Calculations on an O vacancy with added NH near the interface of SiO2 on the polar faces of GaN (0.7 Å into the amorphous SiO2 from interface 1, the Ga face, (0001), of GaN against SiO2) with r2SCAN meta-GGA (remark: one site in one model; not checked against measurements) yield a passivation energy with atoms taken from or released to N₂ and H₂ molecules, EF at mid-gap of GaN (negative exothermic) of -2.93 eV and a passivation reaction energy (negative if exothermic) from NH3, releasing H2 (Fermi level at mid-gap of GaN) of -1.94 eV.